DFT results

crystal, method, remark, "Em(W_i) along [4-510], interstitial or interstitialcy [eV]"
W diffusion along the Σ7 (21-30)[0001] symmetric tilt grain boundary in hcp Ru, DFT-PBEsol, the same calculation in r2SCAN missed its lab check; may depend on the cell's width, 4.17